First-principles data

DFT-r2SCAN gives AlGaPt (R3̄m, rhombohedral) a net magnetic moment of 0.00 μB per atom.
DFT-r2SCAN predicts that YF3 (Pm-3m) has a net magnetic moment of 0.00 μB per atom.
DFT-r2SCAN predicts that PbLi₂O₃ (C2/c, monoclinic) has a net magnetic moment of 0.00 μB per atom.
r2SCAN+rVV10 predicts that Cs2SnS3 (C2/m) has a net magnetic moment of 0.00 μB per atom.